DFT results

PBEsol gives YGaO3 in R-3c, no. 167 an atomic volume of 10.9 Å³/atom.

r2SCAN+rVV10 predicts that Sb16TeSe5 in P2/m, no. 10 has an atomic volume of 29.7 Å³/atom.